Computed values

crystal, symmetry, system, functional, remark, result
NiCo7Ir2, P3m1, at 5 GPa, DFT-PBEsol, -, V/N 11.2 Å³/atom
CoV4Nb, F-43m, -, PET-OMat-S (machine-learned potential), -, V/N 14.2 Å³/atom
CdCs2GeTe4, I-42m, -, MACE-MPA-0 (machine-learned potential), -, lowest Γ-point phonon frequency excluding acoustic modes (imaginary reported as negative) 25.94 cm-1
MgPt4Sc5, P4/mmm, -, MACE-MPA-0 (machine-learned potential), -, bulk modulus B0 85 GPa
ordered ZnAlSi0.5Ge0.5O4F, C2, -, SevenNet-0+D3(BJ) (machine-learned potential), -, lowest Γ-point phonon frequency excluding acoustic modes (imaginary reported as negative) -43.80 cm-1
Cu2SnSiP4, Fmm2, -, DFT (LDA), doubtful: it includes the strain energy of another functional's geometry, energy per atom referenced to the I-4 atomic arrangement -3.425 meV per atom
inverse Heusler CoFe2Ge, -, (110) in-plane biaxial strain of -2%, MS-B86bl, -, average DOS within approximately ±0.2 eV of the Fermi level 0.361 states/eV per atom; average band velocity magnitude at EF 4.514 10⁵ m/s; spin polarisation near the Fermi level 57.95 %; maximum local spin moment 2.684 Bohr magnetons
VMoPt4, Pmmm, -, MACE-MPA-0 (machine-learned potential), -, G_Hill 123.2 GPa; E_VRH 321.2 GPa; polycrystalline Poisson's ratio ν (Hill average) 0.304; polycrystalline longitudinal sound velocity 5.067 km s⁻¹; isotropic aggregate VS 2.689 km s⁻¹; Debye temperature (elastic) 362.2 K
GaZr3, Pm-3m, -, SevenNet-0 (machine-learned potential), -, formation energy from the elements -0.32 eV atom⁻¹
Ca6SO2F6, P-31m, -, HSE06+D3(BJ), -, bulk modulus B0 88 GPa
C54 titanium digermanide, Fddd, (010) in-plane biaxial strain of -0.5%, DFT-HSE06, -, average DOS within approximately ±0.2 eV of the Fermi level 0.268 states/eV per atom; total energy per atom referenced to zero strain 0.912 meV per atom; direction-averaged in-plane stress σip (positive for tension) -1.876 GPa
MoTa2S4Se2, P3m1, -, r2SCAN+D3(BJ), -, a 3.315 angstrom; lattice parameter c 19.23 angstrom; mass per unit volume 6.749 g/cm3; average nearest-neighbor distance 2.486 angstrom
ordered Hf0.5Zr0.5IrCoIn, P-4m2, (001) in-plane biaxial strain of -1.6%, PBEsol+SOC, -, net magnetic moment μ 0.23 Bohr magnetons per atom
C16H10ZnN4O2, P-1, -, MACE-MPA-0+D3(BJ) (machine-learned potential), doubtful: it relaxed to a cell whose proportions differ from the given one's by over 8%, V/N 10.3 Å³/atom
InMoMg2O6, R3, (0001) in-plane biaxial strain of +1%, DFT-r2SCAN, -, calculated Eg 0.00 eV
Ni2AuAl4, R-3m, -, MACE-MPA-0 (machine-learned potential), -, V/N 16.0 Å³/atom